compound & case & method & remark & quadrupole coupling C_Q of ¹¹⁵In [MHz] \\
\hline
amorphous-phase InGaZnO4 & In atom (bonded to 5 O at 2.02 to 2.40 Å), non-defective cell, melt-quench realization 8 & LAK on r2SCAN geometries & such values missed their lab check, which had only other elements; a learned potential made the glass & 305 \\